Within PET-MAD-S 1.6 (machine-learned potential), La2Al2Se (R-3m) is found to have a G_H of 33.99 GPa, a Hill-averaged Young's modulus of 86.05 GPa, an elastic stiffness constant C11 of 112.2 GPa, an elastic stiffness constant C12 of 38.43 GPa, an elastic stiffness constant C13 of 41.26 GPa and an elastic stiffness constant C33 of 87.92 GPa. Sn4Ge7C (P3m1) was studied in PET-OMat-S (machine-learned potential), where its G_H equals 20.66 GPa, its Hill-averaged Young's modulus equals 54.12 GPa, its elastic stiffness constant C11 equals 68.30 GPa, its elastic stiffness constant C12 equals 33.86 GPa, its elastic stiffness constant C13 equals 32.07 GPa and its elastic stiffness constant C33 equals 98.87 GPa. BaCaGe4Se10 (#1) was studied in SevenNet-l3i5 (machine-learned potential), where its G_H equals 10.04 GPa, its Hill-averaged Young's modulus equals 26.34 GPa, its Poisson's ratio ν_H in the Hill approximation equals 0.312, its longitudinal wave velocity of the polycrystalline aggregate equals 2.849 km/s, its isotropic aggregate V_S equals 1.490 km/s and its θ_D^el equals 161.8 K. Within PET-OMat-S (machine-learned potential), SrRuNiSi2 (#119) is found to have a G_H of 61.31 GPa, a Hill-averaged Young's modulus of 146.9 GPa, an elastic stiffness constant C11 of 192.2 GPa, an elastic stiffness constant C12 of 63.99 GPa, an elastic stiffness constant C13 of 50.13 GPa and an elastic stiffness constant C33 of 83.95 GPa. Within PET-OMat-S (machine-learned potential), Mg4AuSn (I422) is found to have a G_H of 10.78 GPa, a Hill-averaged Young's modulus of 30.13 GPa, an elastic stiffness constant C11 of 64.48 GPa, an elastic stiffness constant C12 of 54.07 GPa, an elastic stiffness constant C13 of 32.59 GPa and an elastic stiffness constant C33 of 75.91 GPa. Within DFT-PBEsol, half-Heusler LiCdAs (F-43m) is found to have a G_H of 32.13 GPa, a Hill-averaged Young's modulus of 80.08 GPa, an elastic stiffness constant C11 of 89.06 GPa, an elastic stiffness constant C12 of 34.38 GPa, an elastic stiffness constant C44 of 35.78 GPa and a Poisson's ratio ν_H in the Hill approximation of 0.246. Within SevenNet-0 (machine-learned potential), NaLi2O9 (Imm2) (remark: doubtful: it relaxed to a cell whose proportions differ from the given one's by over 8%) is found to have a G_H of 9.03 GPa, a Hill-averaged Young's modulus of 24.59 GPa, an ω_max(Γ) of the simulation cell of 950.0 cm^-1, a Poisson's ratio ν_H in the Hill approximation of 0.362, a longitudinal wave velocity of the polycrystalline aggregate of 4.419 km/s and an isotropic aggregate V_S of 2.058 km/s. Within PET-OMAD-S (machine-learned potential), KCu3SSe (#156) is found to have a G_H of 10.65 GPa, a Hill-averaged Young's modulus of 26.55 GPa, an elastic stiffness constant C11 of 45.74 GPa, an elastic stiffness constant C12 of 16.64 GPa, an elastic stiffness constant C13 of 11.56 GPa and an elastic stiffness constant C33 of 14.79 GPa. Nb3Mn (#65) was studied in PET-OMat-S (machine-learned potential), where its G_H equals 41.71 GPa, its Hill-averaged Young's modulus equals 115.6 GPa, its Poisson's ratio ν_H in the Hill approximation equals 0.385, its longitudinal wave velocity of the polycrystalline aggregate equals 5.170 km/s, its isotropic aggregate V_S equals 2.233 km/s and its θ_D^el equals 294.7 K. ordered KTe0.5S1.5 (#9) was studied in PET-OMAD-S (machine-learned potential), where its G_H equals 9.16 GPa, its Hill-averaged Young's modulus equals 22.78 GPa, its Poisson's ratio ν_H in the Hill approximation equals 0.244, its longitudinal wave velocity of the polycrystalline aggregate equals 3.108 km/s, its isotropic aggregate V_S equals 1.809 km/s and its θ_D^el equals 192.6 K. Au3Sn (#59) was studied in PET-OMAD-S (machine-learned potential), where its G_H equals 20.20 GPa, its Hill-averaged Young's modulus equals 57.30 GPa, its Poisson's ratio ν_H in the Hill approximation equals 0.419, its longitudinal wave velocity of the polycrystalline aggregate equals 3.004 km/s, its isotropic aggregate V_S equals 1.124 km/s and its θ_D^el equals 143.8 K. scheelite-type calcium molybdate (#88) was studied in PET-OMAD-S (machine-learned potential), where its G_H equals 35.17 GPa, its Hill-averaged Young's modulus equals 92.19 GPa, its elastic stiffness constant C11 equals 140.9 GPa, its elastic stiffness constant C12 equals 66.17 GPa, its elastic stiffness constant C13 equals 49.29 GPa and its elastic stiffness constant C33 equals 124.1 GPa. Measurements on CaMoO4 (I41/a) find a shear modulus of 39.9 GPa (powellite, single crystal, 298 K, isotropic average), a Young's modulus of 103 GPa, a C11 of 144 GPa (single crystal, 293 K), a C12 of 64.8 GPa (single crystal, 293 K), a C13 of 46.6 GPa (tetragonal, single crystal, 298 K) and a C33 of 126.5 GPa (single crystal). TiPd2Sn (#123) was studied in PET-OMAD-S (machine-learned potential), where its G_H equals 34.90 GPa, its Hill-averaged Young's modulus equals 96.66 GPa, its elastic stiffness constant C11 equals 168.8 GPa, its elastic stiffness constant C12 equals 148.3 GPa, its elastic stiffness constant C13 equals 110.5 GPa and its elastic stiffness constant C33 equals 184.1 GPa. MgCd2CoO4 (#160) was studied in PET-OMat-S (machine-learned potential) (remark: not the ground state), where its G_H equals 24.97 GPa, its Hill-averaged Young's modulus equals 69.25 GPa, its elastic stiffness constant C11 equals 136.7 GPa, its elastic stiffness constant C12 equals 77.57 GPa, its elastic stiffness constant C13 equals 77.41 GPa and its elastic stiffness constant C33 equals 187.8 GPa. Within PET-MAD-S 1.6 (machine-learned potential), CaCdCu4 (#216) is found to have a G_H of 34.97 GPa, a Hill-averaged Young's modulus of 91.62 GPa, an elastic stiffness constant C11 of 117.0 GPa, an elastic stiffness constant C12 of 62.01 GPa, an elastic stiffness constant C44 of 41.07 GPa and a Poisson's ratio ν_H in the Hill approximation of 0.310. magnesium selenate (MgSeO4) (#82) was studied in DFT-PBEsol, where its G_H equals 6.50 GPa, its Hill-averaged Young's modulus equals 16.54 GPa, its elastic stiffness constant C11 equals 27.00 GPa, its elastic stiffness constant C12 equals 0.16 GPa and its elastic stiffness constant C13 equals 9.83 GPa. RhIn2 (#140) was studied in MACE-MPA-0 (machine-learned potential), where its G_H equals 40.29 GPa, its Hill-averaged Young's modulus equals 101.9 GPa, its elastic stiffness constant C11 equals 117.3 GPa, its elastic stiffness constant C12 equals 69.68 GPa, its elastic stiffness constant C13 equals 35.18 GPa and its elastic stiffness constant C33 equals 134.3 GPa. Within PET-MAD-S 1.6 (machine-learned potential), AgAl3P2Te2 (#115) is found to have a G_H of 25.18 GPa, a Hill-averaged Young's modulus of 66.23 GPa, an elastic stiffness constant C11 of 104.7 GPa, an elastic stiffness constant C12 of 26.05 GPa, an elastic stiffness constant C13 of 46.54 GPa and an elastic stiffness constant C33 of 90.32 GPa. Within MACE-MPA-0+D3(BJ) (machine-learned potential), MgIn2SiO6 (#146) is found to have a G_H of 90.16 GPa, a Hill-averaged Young's modulus of 227.4 GPa, an elastic stiffness constant C11 of 331.7 GPa, an elastic stiffness constant C12 of 139.1 GPa, an elastic stiffness constant C13 of 80.44 GPa and an elastic stiffness constant C33 of 215.4 GPa. Within PET-OMAD-S (machine-learned potential), InGa3Al2N6 (P-4m2) is found to have a G_H of 88.43 GPa, a Hill-averaged Young's modulus of 227.1 GPa, an elastic stiffness constant C11 of 325.1 GPa, an elastic stiffness constant C12 of 61.03 GPa, an elastic stiffness constant C13 of 141.3 GPa and an elastic stiffness constant C33 of 241.6 GPa. Fr2AgAsCl6 (Fm-3m) was studied in PET-MAD-S 1.6+D3(BJ) (machine-learned potential), where its G_H equals 17.52 GPa, its Hill-averaged Young's modulus equals 45.29 GPa, its elastic stiffness constant C11 equals 65.87 GPa, its elastic stiffness constant C12 equals 21.65 GPa, its elastic stiffness constant C44 equals 14.99 GPa and its Poisson's ratio ν_H in the Hill approximation equals 0.293. Within DFT-PBEsol, Ba4Si2SeS7 (#1) is found to have a G_H of 17.52 GPa, a Hill-averaged Young's modulus of 44.37 GPa, an ω_max(Γ) of the simulation cell of 529.2 cm^-1, a mixing enthalpy with respect to P21/m Ba2SiSe4 and P21/m Ba2SiS4 of 7.004 meV/atom, a Poisson's ratio ν_H in the Hill approximation of 0.267 and a longitudinal wave velocity of the polycrystalline aggregate of 3.668 km/s. Ag2In2Te3Se (C2) was studied in DFT-PBEsol, where its G_H equals 14.38 GPa, its Hill-averaged Young's modulus equals 39.10 GPa, its ω_max(Γ) of the simulation cell equals 188.7 cm^-1, its mixing enthalpy with respect to I-42d AgInTe2 and I-42d AgInSe2 equals 5.835 meV/atom, its Poisson's ratio ν_H in the Hill approximation equals 0.360 and its longitudinal wave velocity of the polycrystalline aggregate equals 3.313 km/s. Within PET-OMat-S (machine-learned potential), W3Ag (#71) is found to have a G_H of 74.25 GPa, a Hill-averaged Young's modulus of 201.2 GPa, a Poisson's ratio ν_H in the Hill approximation of 0.355, a longitudinal wave velocity of the polycrystalline aggregate of 4.456 km/s, an isotropic aggregate V_S of 2.114 km/s and a θ_D^el of 278.3 K. Within PET-OMAD-S (machine-learned potential), MoSi2-type Ti2Pd is found to have a G_H of 48.78 GPa, a Hill-averaged Young's modulus of 130.8 GPa, an elastic stiffness constant C11 of 196.9 GPa, an elastic stiffness constant C12 of 110.2 GPa, an elastic stiffness constant C13 of 125.0 GPa and an elastic stiffness constant C33 of 140.9 GPa. Ca3CuAl3Si2 (P-62m) was studied in MACE-MPA-0 (machine-learned potential), where its G_H equals 41.79 GPa, its Hill-averaged Young's modulus equals 102.8 GPa, its elastic stiffness constant C11 equals 107.5 GPa, its elastic stiffness constant C12 equals 41.10 GPa, its elastic stiffness constant C13 equals 36.58 GPa and its elastic stiffness constant C33 equals 127.2 GPa. Within PET-OMat-S (machine-learned potential), CrNi4 (I4/m) is found to have a G_H of 104.1 GPa, a Hill-averaged Young's modulus of 267.4 GPa, an elastic stiffness constant C11 of 323.6 GPa, an elastic stiffness constant C12 of 135.3 GPa, an elastic stiffness constant C13 of 164.6 GPa and an elastic stiffness constant C33 of 282.9 GPa. YGaF6 (#225) was studied in DFT-PBEsol, where its G_H equals 39.28 GPa, its Hill-averaged Young's modulus equals 103.5 GPa, its elastic stiffness constant C11 equals 238.1 GPa, its elastic stiffness constant C12 equals 23.01 GPa and its elastic stiffness constant C44 equals 16.85 GPa. Within PET-OMat-S (machine-learned potential), Zr5Ni3 (#123) is found to have a G_H of 32.84 GPa, a Hill-averaged Young's modulus of 89.83 GPa, an elastic stiffness constant C11 of 167.4 GPa, an elastic stiffness constant C12 of 85.36 GPa, an elastic stiffness constant C13 of 94.52 GPa and an elastic stiffness constant C33 of 138.0 GPa. Within DFT-PBEsol, AgCuCdSnSe4 (I-4) is found to have a G_H of 17.29 GPa, a Hill-averaged Young's modulus of 47.18 GPa, an elastic stiffness constant C11 of 72.57 GPa, an elastic stiffness constant C12 of 52.63 GPa, an elastic stiffness constant C13 of 50.86 GPa and an elastic stiffness constant C33 of 69.34 GPa. ordered Ga0.2Al0.8Sb (#82) was studied in MACE-MPA-0 (machine-learned potential), where its G_H equals 25.38 GPa, its Hill-averaged Young's modulus equals 65.63 GPa, its elastic stiffness constant C11 equals 81.21 GPa, its elastic stiffness constant C12 equals 35.64 GPa, its elastic stiffness constant C13 equals 41.59 GPa and its elastic stiffness constant C33 equals 74.90 GPa. Within MACE-MPA-0 (machine-learned potential), Ca3ZnO4 (#6) is found to have a G_H of 31.46 GPa, a Hill-averaged Young's modulus of 83.41 GPa, a Poisson's ratio ν_H in the Hill approximation of 0.326, a longitudinal wave velocity of the polycrystalline aggregate of 6.066 km/s, an isotropic aggregate V_S of 3.085 km/s and a θ_D^el of 411.3 K.